Within DFT-PBEsol, Mn solute atom in the Σ9 (114)/[1-10] symmetric tilt GB of face-centred cubic Ir (solute concentration at the boundary of 1 atom/1.25 nm²) (remark: the same calculation in r2SCAN missed its lab check) is found to have a segregation energy from a substitutional site in bulk Ir (negative if bound) (most stable site) of -0.06 eV.
Within LAK on r2SCAN geometries, a Zn atom (bonded to 4 O; 3.83 Å from the defect) at interstitial H (charge +1; as a hydroxyl; nearest metals Ga at 2.2 Å, Ga at 2.3 Å, Ga at 2.6 Å, Ga at 2.8 Å and Ga at 3.4 Å) in amorphous gallium-zinc oxide (2:1 Ga:Zn) (remark: such values missed their lab check; a learned potential made the glass) is found to have a quadrupole coupling C_Q of ⁶⁷Zn of 24.2 MHz.
Within r2SCAN ΔSCF, a Ga monovacancy (V_Ga) in CuAu-I ordered InGaAs2 (In and Ga in alternate (001) planes (the real alloy is mostly random), charge -3, atom: Ga with 4 As at 2.42 to 2.52 Å, 4.1 Å from the defect) (remark: such values missed their lab check, which had only other elements; one k-point can split like atoms by about 0.3 eV) is found to have a core-level Ga 2p binding-energy shift (relative to the perfect crystal) of -0.80 eV, an initial-state part of the Ga 2p shift (relative to the perfect crystal) of -0.79 eV and a final-state (screening) part of the Ga 2p shift (relative to the perfect crystal) of -0.01 eV.
An O atom (bonded to 1 In and 3 Zn at 1.90 to 2.17 Å) in a-InGaZnO4 cooled at a rate of 3 × 10¹² K/s (defect-free, melt-quenched sample 4) was studied in HSE06 on r2SCAN geometries (remark: such values missed their lab check; a learned potential made the glass), where its quadrupole coupling C_Q of ¹⁷O equals -1.07 MHz.
Within DFT (r2SCAN), the O–Si complex (O_i–Si_Hf) in m-hafnium dioxide (charge -2, on the O site with 3 Hf at 2.04 to 2.14 Å, atom: Si with 4 O at 1.63 to 1.69 Å, part of the defect) is found to have a Bader charge of Si (ground state) of 3.16 e.
A Zn atom (neighbours O at 1.85, 1.96, 2.09 and 2.13 Å; nearest metal Zn at 2.80 Å; 5.38 Å from the defect) at an O vacancy (charge +1; the missing O was bonded to 4 Zn; nearest metals Zn at 1.8 Å, Zn at 1.9 Å, Zn at 2.0 Å, Zn at 2.4 Å and Zn at 3.1 Å) in amorphous gallium-zinc oxide (1:5 Ga:Zn) was studied in HSE06 on r2SCAN geometries (remark: a learned potential made the glass; this form is never the stable one in HSE06), where its net s spin on the atom (in its PAW sphere) equals 0.002 electrons, its net p spin on the atom (in its PAW sphere) equals 0.002 electrons and its net d spin on the atom (in its PAW sphere) equals 0.001 electrons.
Within B2GP-PLYP-D3(BJ)//ωB97X-D3(BJ), the gas-phase ion-pair formation e⁻ + Hf(NH2)2(NMe2)2 → Hf(NH2)(NMe2)2⁺ + NH2⁻ + e⁻ (remark: not checked against measurements) is found to have a thermochemical threshold energy at 0 K of 9.32 eV.
An inhibitor layer of (dimethylamino)dimethyl(octyl)silane (bound by SiMe2(nOct)(NMe2) + H* → SiC10H23* + C2H7N) on methylated a-SiO2 (SiOCH model) with 2.8 Si-CH3 and 1.4 OH per nm² (surface cell area 1.45 nm²) was studied in r2SCAN+rVV10 (remark: this method missed its lab check on layers' densities and losses; one more molecule would fit; one patch of a glass that a learned potential made; the slab may have a lower form), where its reaction energy per added molecule (from 0 to 0.7 per nm²) equals -1.31 eV and its reaction energy per added molecule (from 0.7 to 1.4 per nm²) equals -0.16 eV.
rhombohedral LiNbO3 (lithium metaniobate) (R3c) (LiNbO3-type crystal, [0-111] shear loading on (01-12), cell otherwise free to relax) was studied in DFT (r2SCAN), where its stiffness of the softest long-wavelength acoustic wave (at 15.8% shear strain) equals 7.9 GPa.
Within binary-encounter-Bethe (BEB) theory on Hartree-Fock orbitals with an ωB97M-V threshold, gaseous Nb(NtBu)H3 (name: (tert-butylimido)trihydridoniobium) (remark: not checked against measurements; Hartree-Fock's electronic state may differ from DFT's) is found to have a peak total electron-impact ionization cross section of 18.4 Å² and an electron energy at the peak of the ionization cross section of 72 eV.
Within collision theory for hard spheres 5 Å across, the gas-phase oxidative addition RhCp + H2 → RhH2Cp (remark: not checked against measurements; no saddle was found, and the real rate may be far lower; needs a change of spin, so may be far slower; may be far slower at low pressure) is found to have a log10 of an upper bound on the rate constant in cm³ molecule⁻¹ s⁻¹ (100 °C, singlet path, high-pressure limit) of -8.8, a log10 of an upper bound on the rate constant in cm³ molecule⁻¹ s⁻¹ (200 °C, singlet path, high-pressure limit) of -8.8, a log10 of an upper bound on the rate constant in cm³ molecule⁻¹ s⁻¹ (300 °C, singlet path, high-pressure limit) of -8.7 and a log10 of an upper bound on the rate constant in cm³ molecule⁻¹ s⁻¹ (400 °C, singlet path, high-pressure limit) of -8.7.
Within scalar-relativistic r2SCAN, an isolated neutral Na–Ga atom pair (lowest of the calculated electronic states) is found to have an energy of the next electron configuration found above the lowest (0.5 Å apart) of 0.30 eV, an energy of the next electron configuration found above the lowest (0.7 Å apart) of 0.13 eV, an energy of the next electron configuration found above the lowest (1.1 Å apart) of 0.94 eV, an energy of the next electron configuration found above the lowest (1.2 Å apart) of 0.87 eV, an energy of the next electron configuration found above the lowest (1.3 Å apart) of 0.80 eV and an energy of the next electron configuration found above the lowest (1.4 Å apart) of 0.72 eV.
Within HSE06 on r2SCAN geometries, an O atom (bonded to 1 In, 2 Ga and 1 Zn at 1.89 to 2.36 Å) in a-In–Ga–Zn–O with cation ratio In:Ga:Zn = 1:3:2 (defect-free, melt-quenched sample 2) (remark: such values missed their lab check; a learned potential made the glass) is found to have a quadrupole coupling C_Q of ¹⁷O of 3.89 MHz.
the gas-phase reaction Si(OCH3)3(CH2CH2CH3) + HOSiH2OSiH2OH → Si(OCH3)2(CH2CH2CH3)(OSiH2OSiH2OH) + CH3OH (second reactant: a molecular model of a pair of neighbouring silanols; surface modeled: silica) was studied in transition-state theory with Eckart tunneling on ωB97M-V//ωB97X-D3(BJ) (remark: not checked against measurements; a proton relay through the neighboring OH wasn't searched, and can be far lower), where its log10 of the reaction probability per collision (100 °C, high-pressure limit) equals -15.8, its log10 of the reaction probability per collision (200 °C, high-pressure limit) equals -14.2, its log10 of the reaction probability per collision (300 °C, high-pressure limit) equals -13.2 and its log10 of the reaction probability per collision (400 °C, high-pressure limit) equals -12.4.
The vacancy–Fe complex (V_In–Fe_In) in bixbyite indium sesquioxide (ground-state configuration along the migration path) was studied in DFT-PBEsol (remark: a rival form or path lies close; the supercell may bias an open shell's anisotropy; not checked against measurements), where its lowest principal value of the elastic dipole (positive if it expands the crystal) (charge -3, Fermi level at the valence band top) equals -1.1 eV, its middle principal value of the elastic dipole (positive if it expands the crystal) (charge -3, Fermi level at the valence band top) equals -0.6 eV and its highest principal value of the elastic dipole (positive if it expands the crystal) (charge -3, Fermi level at the valence band top) equals 4.1 eV.
the polar Pca2₁ phase of Hf0.5Zr0.5O2 with 6.25 cat.% Ce (0 GPa, Hf15Zr15Ce2O64 quasirandom supercell, single configuration) was studied in DFT-PBEsol, where its lattice constant a equals 5.260 Å, its lattice constant b equals 5.061 Å and its lattice constant c equals 5.084 Å.
Within scalar-relativistic MP2, an isolated neutral Zn–La atom pair (lowest state identified, atoms colliding head-on, vs. initial relative kinetic energy) (remark: not checked against measurements; less sure, as one determinant describes the pair poorly) is found to have a distance of closest approach (at 1 eV) of 2.296 Å and a distance of closest approach (at 3 eV) of 2.054 Å.
the second intermediate in the aqueous cleavage of the Si-N bond of Si(NHSiH3)(NH2)2-NH2 (a cluster model of silicon nitride) by F⁻ (3 further explicit waters, etchant at 1 mol/L, associative path; at this point: adduct) was studied in B3LYP-D4/C-PCM, where its Si-N distance (bond to the leaving group) equals 1.990 Å, its Si-F distance (new bond) equals 1.740 Å and its angle between the new bond and the bond to the leaving group equals 179 degrees.
Within HSE06+rVV10 on r2SCAN+rVV10 geometries, a single Re atom on unsupported graphene with a 5-7-7-5 Stone-Wales defect (remark: the same calculation in r2SCAN+rVV10 missed its lab check; a second code binds it more weakly) is found to have a binding energy (at its deepest site, against the free atom, positive if bound) of 2.30 eV and an energy relative to the free atom (at the transition state for passing through) of 0.96 eV.
thermally driven ALD of RuSi (pulse order: RuH2(PF3)4, SiH4) on the CsCl-type RuSi(110) surface terminated by ruthenium and silicon (doses: 10 Pa for 2 s then 100 Pa for 10 s, with 5 s purges) was studied in a mean-field microkinetic model on optB88-vdW//rev-vdW-DF2 (worse than guessing on published processes) (remark: this model missed its lab check; growth from the precursor alone may be false; self-limited growth, off the film's composition; the precursor alone deposits more if its residues can form a compound; growth that counts as self-limited may still rise with the dose), where its net Ru growth per cycle (400 °C) equals 4.1 atoms/nm² and its net Si growth per cycle (400 °C) equals 6.1 atoms/nm².
A C atom (in C9H10O2Ru; bonded to O and Ru) of reacted RuCpEt(CO)2 (inserted into a surface Si-N bond) on a-Si3N4 with 4.3 NH2 sites and 4.3 NH sites per nm² of surface (θ = 0.86 nm⁻²) was studied in HSE06 ΔSCF on r2SCAN+rVV10 geometries (remark: its lab check passed, but had no case like this; one small patch, and a learned potential made the glass; the surface is metastable, as it has a lower form; other products may be lower), where its core-level C 1s binding energy (from the vacuum level of the adsorbate-free surface, calibrated to one measured line) equals 290.46 eV.
the loss of one I atom from adsorbed CoI2 to the Co(0001) surface, leaving CoI* and I* was studied in optB88-vdW//rev-vdW-DF2 (remark: the same calculation in rev-vdW-DF2 missed its lab check; no saddle was found on the path), where its energy of the proposed path's top above the adsorbed reactant equals 0.17 eV.
the Au (fcc) Sigma 21 (4-21)/[11-2] symmetric tilt grain boundary was studied in DFT-PBEsol (remark: the same calculation in r2SCAN missed its lab check), where its grain boundary energy equals 0.516 J/m².
Within PBEsol on r2SCAN geometries, Sc interstitial in a-SiO2 (ground-state site in each structural model, averaged over models) (remark: not checked against measurements; a learned potential made the glass) is found to have a transition level above valence band (+3/+1) of 1.62 eV and a transition level above valence band (+1/0) of 4.28 eV.
Within hybrid DFT (HSE06), Al migration by the interstitial mechanism in wurtzite GaN (P63mc) (path: the lowest for long-range travel within one plane, charge +1) (remark: a rival form or path lies close; not checked against measurements) is found to have a migration volume (positive if pressure raises the barrier) of 0.5 Å³, a slope of the migration barrier with tensile biaxial strain in the (001) plane of -74 meV/%, a slope of the migration barrier with tensile strain under uniaxial stress along [100] (minimum over orientations) of -82 meV/% and a slope of the migration barrier with tensile strain under uniaxial stress along [100] (maximum over orientations) of 30 meV/%.
C on S's site beside C on S's site in the same plane in free-standing monolayer 2H-MoS2 was studied in hybrid DFT (HSE06), where its most stable charge with Fermi level in mid gap equals 0.00 e, its highest stable charge equals 0.00 e and its lowest stable charge equals -1 e.
Mo in an interstitial position (Mo_i) in β-gallia (C2/m) was studied in DD-RSH-CAM (remark: a lower state may be missing; less sure for a partly filled d or f shell; the host's gap may be too wide; this method missed its lab check), where its transition level above valence band (+5/+4) equals 2.09 eV, its transition level below conduction band (+5/+4) equals 3.65 eV, its transition level above valence band (+4/+3) equals 3.71 eV, its transition level below conduction band (+4/+3) equals 2.04 eV, its transition level above valence band (+3/+2) equals 4.50 eV and its transition level below conduction band (+3/+2) equals 1.24 eV.
Ta(N(CH3)2)5 adsorbed on Al-terminated Al3Ta(110) was studied in rev-vdW-DF2, where its longest Ta-N bond length within the adsorbate equals 2.06 Å and its longest C-N bond length within the adsorbate equals 1.46 Å.
A substitutional Pb dopant (Pb_Ge) in germanium-I (electrically neutral, 1x10^20 defects/cc) was studied in r2SCAN + T-matrix and Boltzmann transport (remark: this method missed its lab check), where its mean phonon-defect scattering rate from the mass change alone (0.5 THz) equals 0.041 ns⁻¹, its mean phonon-defect scattering rate from the mass change alone (1 THz) equals 0.98 ns⁻¹, its mean phonon-defect scattering rate from the mass change alone (1.5 THz) equals 15 ns⁻¹, its mean phonon-defect scattering rate from the mass change alone (2 THz) equals 70 ns⁻¹, its mean phonon-defect scattering rate from the mass change alone (3 THz) equals 25 ns⁻¹ and its mean phonon-defect scattering rate from the mass change alone (4 THz) equals 11 ns⁻¹.
Within hybrid DFT (HSE06), an As atom occupying a N lattice site (As_N) in cubic boron nitride (remark: a charge may not be stable; the host's gap may be too narrow) is found to have a transition level above valence band (+2/+1) of 0.07 eV and a transition level below conduction band (+2/+1) of 5.72 eV.
The reaction B (adatom) + Ge (top layer) → B (top layer) + Ge (adatom) (incorporation of an adatom) on 2×1-reconstructed clean Ge(001) (2.56 nm² supercell) was studied in r2SCAN+rVV10, where its mean length of the B atom's bonds to the host (as an adatom) equals 2.06 Å.
gaseous CrS2 (name: chromium disulfide) was studied in ωB97X-D3(BJ), where its Hirshfeld charge on the Cr atom equals 0.50 e, its Hirshfeld charge on each S atom equals -0.25 e, its Hirshfeld spin population on the Cr atom equals 3.23 and its Hirshfeld spin population on each S atom equals -0.61.